NaCl-type cesium bromide by LAK (remark: doubtful) -> hole mass (harmonic mean over directions) 1.550 m_e
tetragonal RbLaAu4O8 in I-4, No. 82, -2.4% biaxial strain in the (001) plane by DFT-PBEsol (remark: doubtful) -> hole mass (harmonic mean over directions) 3.168 m_e
tetragonal LaBiV2O8 in I-4m2, No. 119 by DFT-PBE (remark: doubtful) -> hole mass (harmonic mean over directions) 4.606 m_e
hexagonal AgAlO2 (silver aluminum oxide) in P6_3/mmc, No. 194 by PBE+D3(BJ) (remark: doubtful) -> hole mass (harmonic mean over directions) 2.442 m_e
orthorhombic ordered Sn2.25Ge0.75O4 in C222, No. 21 by SCAN -> hole mass (harmonic mean over directions) 1.302 m_e
MgO (magnesia), +1.5% uniaxial strain along [110], other dimensions held by PBE+D3(BJ) -> hole mass (harmonic mean over directions) 0.857 m_e, energy relative to the unstrained cell 1.924 meV/atom, uniaxial stress, positive in tension 4.894 GPa
orthorhombic ordered W0.75Mo0.25O3 in Amm2, No. 38 by DFT-PBE (remark: doubtful) -> hole mass (harmonic mean over directions) 1.657 m_e
orthorhombic CuBiO2 in Immm, No. 71, -0.75% biaxial strain in the (010) plane by DFT-PBEsol -> hole mass (harmonic mean over directions) 1.288 m_e, energy relative to the unstrained cell 1.262 meV/atom, mean in-plane stress, positive in tension -1.410 GPa
monoclinic Hf3SnS8 in P2/m, No. 10 by WC -> hole mass (harmonic mean over directions) 0.616 m_e
CdMnCl4, free-standing 2D crystal, -2% uniaxial strain in its plane, at right angles to a shortest lattice vector by PBE+U (remark: doubtful) -> hole mass (harmonic mean over directions) 1.172 m_e
rutile germania by DFT-PBEsol -> hole mass (harmonic mean over directions) 1.309 m_e
monoclinic Bi4AsO4I in C2/m, No. 12 by DFT-r2SCAN -> hole mass (harmonic mean over directions) 0.217 m_e
trigonal MgZn5O6 in P31m, No. 157, -1.5% biaxial strain in the (0001) plane by optB88-vdW -> hole mass (harmonic mean over directions) 0.580 m_e
h-boron nitride, +1.6% uniaxial strain along [11-20], other dimensions held by rev-vdW-DF2 (remark: doubtful) -> hole mass (harmonic mean over directions) 0.965 m_e
monoclinic ScAlO3 (scandium aluminate) in C2/m, No. 12, on the lattice of GaAlO3 by DFT-PBE (remark: doubtful) -> hole mass (harmonic mean over directions) 3.158 m_e
trigonal Sc2Ge2Se5 in P-3m1, No. 164 by rev-vdW-DF2 -> hole mass (harmonic mean over directions) 0.685 m_e
monoclinic NaLi2Bi3S6 in C2/m, No. 12 by DFT-PBE (remark: doubtful) -> hole mass (harmonic mean over directions) 1.412 m_e
InSc3Al2N6 in P3m1 by DFT-PBEsol -> hole mass (harmonic mean over directions) 0.623 m_e
monoclinic Ga2AlInSe6 in Cm, No. 8 by DFT-PBE -> hole mass (harmonic mean over directions) 0.807 m_e
tetragonal KAg2PS4 in I-42m, No. 121, +3% biaxial strain in the (100) plane by DFT-PBE -> hole mass (harmonic mean over directions) 0.680 m_e
CaSO4 in F-43m, +1% uniaxial strain along [111] by DFT-PBE (remark: doubtful) -> hole mass (harmonic mean over directions) 3.955 m_e
orthorhombic GaAl2As3 in Imm2, No. 44, at 1.5 GPa by GLLB-SC -> hole mass (harmonic mean over directions) 0.237 m_e
monoclinic Ge2OF5 in C2/m, No. 12 by DFT-PBEsol (remark: doubtful) -> hole mass (harmonic mean over directions) 2.169 m_e
Hf3ZrO8 in Pmm2, +0.5% uniaxial strain along [001] by DFT-PBEsol (remark: doubtful) -> hole mass (harmonic mean over directions) 1.164 m_e
monoclinic Si2CO6 in C2, No. 5 by DFT (LDA) -> hole mass (harmonic mean over directions) 2.801 m_e, shear modulus (Hill average) 60.76 GPa, Young's modulus (Hill average) 146.8 GPa
monoclinic HfTi2VO8 in Cm, No. 8 by DFT-PBE (remark: doubtful) -> hole mass (harmonic mean over directions) 4.916 m_e
orthorhombic TlRbAu2O4 in Amm2, No. 38 by DFT-PBEsol -> hole mass (harmonic mean over directions) 2.989 m_e
rhombohedral NaGeI3 in R3m, No. 160 by DFT-r2SCAN -> hole mass (harmonic mean over directions) 0.216 m_e
GeSi2 in P-3m1, +2.4% uniaxial strain along [1-100] by rSCAN -> hole mass (harmonic mean over directions) 0.169 m_e, energy relative to the unstrained cell 6.035 meV/atom, uniaxial stress, positive in tension 3.844 GPa
trigonal MgGe2ZrO5 in P3m1, No. 156, +0.75% biaxial strain in the (0001) plane by rVV10 -> hole mass (harmonic mean over directions) 4.766 m_e, energy relative to the unstrained cell 1.309 meV/atom, mean in-plane stress, positive in tension 1.783 GPa
tetragonal CsSi (cesium monosilicide) in I4_1/acd, No. 142 by DFT-PBEsol -> hole mass (harmonic mean over directions) 1.183 m_e
BaTiO2S in Pm, -0.8% uniaxial strain along [010] by DFT (LDA) -> hole mass (harmonic mean over directions) 0.572 m_e, energy relative to the unstrained cell 0.297 meV/atom, uniaxial stress, positive in tension -0.689 GPa